{"compound": "the gas-phase reaction GaEt3(OMe2) → GaEt3 + Me2O", "method": "a collision-limit estimate on ωB97M(2)//PBE0-D3(BJ)", "remark": "not checked against measurements", "log10 of the upper-bound first-order rate constant (s⁻¹) in the high-pressure limit at 200 °C": 11.9, "log10 of the upper-bound first-order rate constant (s⁻¹) in the high-pressure limit at 300 °C": 12.9}
{"compound": "Si", "system": "substitutional Mg dopant, μ_tot(q = 0) = 2 μB, μ_tot(q = -1) = 1 μB", "method": "HSE06", "remark": "the spin is unsure; the carrier changes its orbital on the way; such barriers missed their lab check, and real ones can be far lower", "Marcus activation energy for electron capture by the defect in charge state 0 [eV]": 0.55, "hole capture barrier from Marcus theory (initial charge state -1) [eV]": 0.20}
{"compound": "bare Ru(0001)", "system": "reaction Ru(tmm)(CO)3 → Ru(tmm)(CO)2* + CO* (Ru(tmm)(CO)3 = tricarbonyl(trimethylenemethane)ruthenium) at a full inhibitor layer of CF3COOH (bound by CF3COOH → C2O2F3* + ½ H2; 6.3 per nm²), 1.57 nm² cell", "method": "optB88-vdW//r²SCAN+rVV10", "remark": "not checked against measurements; a structure isn't fully relaxed; a surface atom is drawn up, over an unknown barrier; its electronic state is in doubt; other bonds change too; the inhibitors move aside, over an unknown barrier; the top may be a constrained point on the way into the layer", "ΔE_TS (vs. separated reactants) [eV]": 5.34, "E_TS(inhibited) − E_TS(uninhibited), each at its best site [eV]": 8.49}
{"compound": "amorphous multicomponent oxide with In, Ga and Zn cations in a mole ratio of 4:1:1", "system": "O atom (bonded to 3 In and 1 Zn; 2.93 Å from the defect) at interstitial H (charge -1; as H on metal; nearest metals In at 1.8 Å, In at 1.9 Å, Zn at 3.1 Å, In at 3.3 Å and Ga at 3.3 Å)", "method": "r²SCAN", "remark": "such values missed their lab check; a learned potential made the glass; usually not the lowest form at this charge", "NQCC C_Q for ¹⁷O [MHz]": 3.23, "EFG tensor asymmetry": 0.81}
{"compound": "W-doped polar orthorhombic (Pca2_1) HfO2 with W on 6.25% of the cation sites and compensating vacancies on 3.12% of the cation sites", "system": "no applied stress, one SQS realization with cell contents Hf29W2O64", "method": "GGA-PBEsol", "mean static dielectric constant at fixed strain": 23.6, "ε_aa(0) at fixed strain, a being the long axis": 21.5, "clamped static relative permittivity along b": 24.9, "static relative permittivity ε_r along the polar c-axis at constant strain": 24.4}
{"compound": "amorphous SiO2 with a surface Si-CH3 density of 4.1 nm⁻²", "system": "surface O atom (bonded to Si, and to Si of the adsorbate; 2.3 Å below the adsorbate-free surface's top heavy atom) beside reacted SiCl4 (split into Cl3Si (on O) and Cl (on Si)), θ = 0.69 nm⁻²", "method": "r²SCAN on r²SCAN+rVV10 geometries", "remark": "one small patch, and a learned potential made the glass; other products may be lower", "ground-state QTAIM charge of O [e]": -1.61, "QTAIM charge of O in the presence of the core hole, including the hole's charge [e]": -0.91}
{"compound": "amorphous multicomponent oxide with In, Ga and Zn cations in a mole ratio of 2:1:2", "system": "In atom (bonded to 6 O; 3.82 Å from the defect) at interstitial H (charge -1; as H on metal; nearest metals Zn at 1.8 Å, In at 1.8 Å, Zn at 3.0 Å, Ga at 3.0 Å and In at 3.0 Å)", "method": "r²SCAN", "remark": "not checked against measurements; a learned potential made the glass; usually not the lowest form at this charge; includes a lasting rearrangement of the glass; without the cell's charged background, about 0.2 eV higher per unit of positive charge; with the core hole its sign may differ", "In 1s binding energy shift without final-state effects, relative to the In average in the defect-free film [eV]": 0.33, "change in the atom's initial-state In 1s binding energy on introducing the defect [eV]": -0.14}
{"compound": "amorphous PtSi", "system": "melt-quenched", "method": "r²SCAN on PBEsol geometries", "remark": "a learned potential made the glass", "approximate Pt contribution to the projected density of states at the Fermi level [%]": 77, "approximate Si contribution to the projected density of states at the Fermi level [%]": 23}
{"compound": "gaseous MoCp(allyl)", "system": "name: (allyl)(cyclopentadienyl)molybdenum", "method": "ωB97M-V//ωB97X-D3(BJ)", "remark": "a ground state's spin is unsure", "spin multiplicity of the ground state": 3}
{"compound": "V_O near the orthorhombic Hf0.5Zr0.5O2(100)/amorphous SiO2 interface", "system": "a-SiO2 side, 0.7 Å from interface 2, local coordination 1 Hf + 1 Si", "method": "HSE06", "remark": "one site in one model; shallow levels aren't counted; includes a wider rearrangement of the stack; probably a metastable form", "favoured charge state with the Fermi level at the valence band edge of orthorhombic Hf0.5Zr0.5O2 [e]": 2}
{"compound": "TaC(100)-supported Ti_6 cluster (bare support)", "system": "most stable structure located, not reacted with the substrate", "method": "GGA-PBEsol", "remark": "the same calculation in r2SCAN+rVV10 missed its lab check; its magnetic state differs between methods", "E_b = [n E_adatom/slab − E_cluster/slab − (n − 1) E_slab]/n [eV]": 1.09, "E_(N−1) + E_1 − E_N (adsorbed clusters and isolated adatom) [eV]": 1.55, "excess energy per atom relative to the bulk metal [eV]": 0.41, "average binding energy per atom of the supported cluster, free-atom reference (positive = bound) [eV]": 5.41, "binding energy relative to separate adsorbed clusters of 4 and 2 atoms (positive if bound) [eV]": 1.29, "binding energy relative to separate adsorbed clusters of 3 and 3 atoms (positive if bound) [eV]": 2.27}
{"compound": "Ta(CO)3 adsorbed on Si-terminated TaSi2(10-12)", "method": "rev-vdW-DF2", "nearest surface Si distance from adsorbate Ta [Å]": 2.62, "shortest bond from adsorbate Ta to surface Ta [Å]": 3.17, "r_max(Ta–C), adsorbate-internal bonds [Å]": 2.11, "r_max(C–O), adsorbate-internal bonds [Å]": 1.16}
{"compound": "Cu", "space_group": "Fm-3m, #225", "system": "H diffusing interstitially, over-barrier hopping only", "method": "r²SCAN+rVV10 + harmonic transition-state theory on rescaled r²SCAN geometries and vibrations", "remark": "the same calculation in r2SCAN missed its lab check on activation energies", "log10 diffusivity (m²/s, T = 100 °C)": -12.2, "log10 diffusivity (m²/s, T = 400 °C)": -9.5, "log10 diffusivity (m²/s, T = 800 °C)": -8.3, "apparent activation energy of the diffusion coefficient at 400 °C [eV]": 0.44, "log₁₀ of the diffusivity prefactor in m²/s at 400 °C": -6.2}
{"compound": "a free-standing (111) film of 5 cation layers cut from polar orthorhombic (Pca21) ZrO2", "system": "polar axis c, 1×2 cell, with 1 × (O²⁻ added on the positive face and O²⁻ taken off on the negative face) per 92 Å² cell", "method": "r²SCAN+rVV10", "remark": "not checked against measurements; the k-mesh can miss a band edge", "ionization energy at the positive polar face [eV]": 7.06, "ionization energy of the negative polar surface [eV]": 6.77, "EA (positive polar face) [eV]": 3.11, "electron affinity (EA) on the face with negative polarisation charge [eV]": 2.82, "theoretical band gap (counting any surface states) [eV]": 4.0}
{"compound": "monoclinic HfO2", "system": "complex of Al incorporated on the Hf sublattice and the H interstitial, charge -2, C1 symmetry, local vibrational mode: the 2nd highest of 3", "method": "r²SCAN", "harmonic vibrational frequency [cm^-1]": 1314, "ω_harm (defect H → D) [cm^-1]": 954}
{"compound": "the reaction CH3C(C)C* → CH3CC* + C* on Ir(111)", "method": "harmonic transition-state theory on optB88-vdW//rev-vdW-DF2", "remark": "the same calculation in rev-vdW-DF2 missed its lab check on barriers", "log10 k_f(200 °C) in s⁻¹": 2.5, "log10 k_f(300 °C) in s⁻¹": 4.4, "log10 k_f(400 °C) in s⁻¹": 5.9, "log10(k_rev/s⁻¹) at 300 °C, per site at unit coverages": 4.3}